Calculated properties

Calculations on the ligand transfer F* + AlCl(CH3)2 → Cl* + AlF(CH3)2, which hands Cl to a top Hf atom (originally bonded to 5 F and 3 O) on fluorinated monoclinic HfO2(-111) surface at a F coverage of 18.3 nm⁻² (1.31 nm² supercell) with r2SCAN+rVV10 (remark: the ligand ends on another atom; the starting site has a lower form; the surface is metastable, as it has a lower form) yield a Cl-Hf distance in the product between the atoms that were meant to bond of 4.23 Å. Calculations on the (21-30) 180° domain wall in wurtzite ZnO (kinked IDB*, kink spacing 2½ cells, migrating by kink motion, -1% biaxial strain perpendicular to the polar axis) with r2SCAN+rVV10 yield a mean bond length of Zn (inside a domain) of 1.960 Å, a mean bond length of Zn (at the wall) of 1.958 Å and a mean bond length of Zn (at the moving wall's transition state) of 1.955 Å. Calculations on Ta(HCl)NCl3(ads) → TaNCl3(ads) + HCl(ads) on ε-TaN(10-11) (N termination) with harmonic transition-state theory on optB88-vdW//rev-vdW-DF2 (remark: the same calculation in rev-vdW-DF2 missed its lab check on barriers; the barrier may be far too high, as the path may not begin at the reactant's lowest pose; no saddle, as the path falls straight to the products; a reactant or product has no intact minimum; further bonds break past the saddle) yield a log10 of the forward rate constant in s⁻¹ (200 °C) of 6.7, a log10 of the forward rate constant in s⁻¹ (300 °C) of 7.8 and a log10 of the forward rate constant in s⁻¹ (400 °C) of 8.6. Calculations on water attack on cluster-modeled SnO2 (Sn(OH)2F-OSn(OH)3) with Sn-O bond rupture in aqueous solution (pure-water hydrolysis, 3 explicit water molecules added) with ωB97M-V/C-PCM//B3LYP-D4 (remark: this method missed its lab check; the change with temperature is unreliable; the metal has fewer neighbors than in many solids, so may react far more easily than its film; the metal may hold too few waters; ωB97M-V's barriers on metals are below measured ones; forms with a further bridge, which can be much lower, were left out) yield a log10 of the Eyring rate per bond in s⁻¹ (80 °C, in pure water) of 7.0 and a log10 of the Eyring rate per bond in s⁻¹ (160 °C, in pure water) of 8.1. Calculations on the unimolecular decomposition of InCl(PH3)(g) to In(PH3)(g) and Cl(g) with PBE0-D3(BJ)//ωB97X-D3(BJ) (remark: not checked against measurements) yield a bond dissociation energy at 0 K of 4.41 eV. Calculations on the reaction WF6 → WF5* + F* at a full inhibitor layer of acetic acid (bound by AcOH + OH* → C2H3O2* + H2O; 5.4 per nm²), less one molecule per cell, on amorphous Al2O3 with 7.2 OH per nm² (1.11 nm² cell) with HSE06-D3(BJ)//r2SCAN+rVV10 (remark: not checked against measurements; a product has no bond to the surface, and might desorb; a surface atom is drawn up, over an unknown barrier; one patch of a glass that a learned potential made; the reference layer relaxed to a lower form; the slab has a lower form) yield a reaction energy (from the separated reactants to the adsorbed products) of -0.21 eV. With r²SCAN, we obtain for an In atom (bonded to 6 O; 3.36 Å from the defect) at interstitial H (charge -1; as H on metal; nearest metals Ga at 1.6 Å, In at 2.5 Å, Zn at 3.3 Å, Zn at 3.3 Å and In at 3.3 Å) in a-InGaZnO (In:Ga:Zn = 2:2:1) (remark: not checked against measurements; a learned potential made the glass; usually not the lowest form at this charge; without the cell's charged background, about 0.2 eV higher per unit of positive charge; with the core hole its sign may differ) an initial-state In 1s binding-energy shift (relative to its element's mean in the defect-free film) of -0.34 eV and an initial-state In 1s binding-energy shift (relative to the same atom without the defect) of -0.05 eV. With PBE0-D3(BJ), we obtain for the gas-phase reaction Co(hfac)3 → Co(hfac)2 + hfac (hfac: hexafluoroacetylacetonato) (remark: not checked against measurements; the functionals disagree widely) a bond dissociation enthalpy at 298 K of 171.7 kJ/mol and a reaction entropy at 298 K and 1 bar of 272 J/(mol K).